Crystal, Functional, Remark, "log10 rate constant (cm3 molecule-1 s-1, 100 °C, high-P limit)", "log10 rate constant (cm3 molecule-1 s-1, 200 °C, high-P limit)", "log10 rate constant (cm3 molecule-1 s-1, 300 °C, high-P limit)", "log10 rate constant (cm3 molecule-1 s-1, 400 °C, high-P limit)"
"ZrCl4 + Si2Cl6 → Zr(SiCl3)Cl3 + SiCl4 (silylation, gas phase)", transition-state theory with Eckart tunneling on PBE0-D3(BJ)//ωB97X-D3(BJ), not checked against measurements, -39.5, -34.4, -31.0, -28.6
gas-phase ligand exchange TaH3Cp2 + Al(CH3)3 → TaH2(CH3)Cp2 + AlH(CH3)2, transition-state theory with Eckart tunneling on PW6B95-D3(BJ)//ωB97X-D3(BJ), not checked against measurements, -30.0, -27.0, -25.0, -23.5
"SnCl2 + Si2Cl6 → Sn(SiCl3)Cl + SiCl4 (silylation, gas phase)", transition-state theory with Eckart tunneling on CCSD(T)//ωB97X-D3(BJ), "not checked against measurements; its basis overbinds saddles with such heavy atoms, so the barrier is probably too low", -34.8, -30.7, -28.0, -26.1
gas-phase oxidative addition Ru(CH3)Cp(CO) + H2O → RuH(CH3)Cp(OH)(CO), transition-state theory with Eckart tunneling on r2SCAN-D4//ωB97X-D3(BJ), the same calculation in ωB97M-V missed its lab check on rates; may be far slower at low pressure, -16.1, -15.7, -15.3, -15.1